CuPtO2 (I-4m2), temperature: 300, grain: 50 | Boltzmann equation in PET-OMat, on a structure that the potential relaxed and DFT didn't | 4ph share of the total scattering rate of heat-carrying phonons at 300 K (phonon BTE with an ML potential): 7.9 % | mean free path above which phonons carry half of the heat at 300 K (Boltzmann transport, machine-learned potential): 203.4 nm | lattice contribution to the a-axis thermal conductivity at 300 K (MLFF + BTE): 10.73 W/(m K) | lattice thermal conductivity along the b axis at 300 K from the Boltzmann transport equation with a machine-learning potential: 10.73 W/(m K) | lattice thermal conductivity along the c axis at 300 K (BTE, MLIP): 16.53 W/(m K) | average lattice thermal conductivity at 300 K for a grain size of 50 nm (BTE, machine-learning potential): 4.07 W/(m K)
Na2PbNiO4 (C2221), temperature: 300 | Boltzmann equation in PET-OMat, on a structure that the potential relaxed and DFT didn't | 4ph share of the total scattering rate of heat-carrying phonons at 300 K (phonon BTE with an ML potential): 5.4 % | mean free path above which phonons carry half of the heat at 300 K (Boltzmann transport, machine-learned potential): 76.8 nm | lattice contribution to the a-axis thermal conductivity at 300 K (MLFF + BTE): 3.16 W/(m K) | lattice thermal conductivity along the b axis at 300 K from the Boltzmann transport equation with a machine-learning potential: 3.85 W/(m K) | lattice thermal conductivity along the c axis at 300 K (BTE, MLIP): 3.75 W/(m K)
Ga9AuPt8Ta8Hf (P3m1), temperature: 300 | Boltzmann equation in PET-MAD, on a structure that the potential relaxed and DFT didn't | 4ph share of the total scattering rate of heat-carrying phonons at 300 K (phonon BTE with an ML potential): 3.9 % | mean free path above which phonons carry half of the heat at 300 K (Boltzmann transport, machine-learned potential): 84.8 nm | lattice contribution to the a-axis thermal conductivity at 300 K (MLFF + BTE): 14.70 W/(m K) | lattice thermal conductivity along the b axis at 300 K from the Boltzmann transport equation with a machine-learning potential: 14.70 W/(m K) | lattice thermal conductivity along the c axis at 300 K (BTE, MLIP): 10.63 W/(m K)
ordered BeSe0.8S0.2 (P-4m2), temperature: 300 | Boltzmann equation in PET-MAD, on a structure that the potential relaxed and DFT didn't | 4ph share of the total scattering rate of heat-carrying phonons at 300 K (phonon BTE with an ML potential): 6.4 % | mean free path above which phonons carry half of the heat at 300 K (Boltzmann transport, machine-learned potential): 124.3 nm | lattice contribution to the a-axis thermal conductivity at 300 K (MLFF + BTE): 68.12 W/(m K) | lattice thermal conductivity along the b axis at 300 K from the Boltzmann transport equation with a machine-learning potential: 68.12 W/(m K) | lattice thermal conductivity along the c axis at 300 K (BTE, MLIP): 36.84 W/(m K)
Mg18Se5S13 (R3m), temperature: 300 | Boltzmann equation in PET-MAD, on a structure that the potential relaxed and DFT didn't | 4ph share of the total scattering rate of heat-carrying phonons at 300 K (phonon BTE with an ML potential): 8.6 % | mean free path above which phonons carry half of the heat at 300 K (Boltzmann transport, machine-learned potential): 147.1 nm | lattice contribution to the a-axis thermal conductivity at 300 K (MLFF + BTE): 8.99 W/(m K) | lattice thermal conductivity along the b axis at 300 K from the Boltzmann transport equation with a machine-learning potential: 8.99 W/(m K) | lattice thermal conductivity along the c axis at 300 K (BTE, MLIP): 9.71 W/(m K)
Rh3Ga3InAu7O14 (P63), temperature: 300, grain: 50 | Boltzmann equation in PET-MAD, on a structure that the potential relaxed and DFT didn't | 4ph share of the total scattering rate of heat-carrying phonons at 300 K (phonon BTE with an ML potential): 7.7 % | mean free path above which phonons carry half of the heat at 300 K (Boltzmann transport, machine-learned potential): 180.9 nm | lattice contribution to the a-axis thermal conductivity at 300 K (MLFF + BTE): 10.37 W/(m K) | lattice thermal conductivity along the b axis at 300 K from the Boltzmann transport equation with a machine-learning potential: 10.37 W/(m K) | lattice thermal conductivity along the c axis at 300 K (BTE, MLIP): 17.73 W/(m K) | average lattice thermal conductivity at 300 K for a grain size of 50 nm (BTE, machine-learning potential): 4.13 W/(m K)
RhLaTeO6 (P312), temperature: 300 | Boltzmann equation in PET-MAD, on a structure that the potential relaxed and DFT didn't | 4ph share of the total scattering rate of heat-carrying phonons at 300 K (phonon BTE with an ML potential): 5.9 % | mean free path above which phonons carry half of the heat at 300 K (Boltzmann transport, machine-learned potential): 24.8 nm | lattice contribution to the a-axis thermal conductivity at 300 K (MLFF + BTE): 6.62 W/(m K) | lattice thermal conductivity along the b axis at 300 K from the Boltzmann transport equation with a machine-learning potential: 6.62 W/(m K) | lattice thermal conductivity along the c axis at 300 K (BTE, MLIP): 4.89 W/(m K)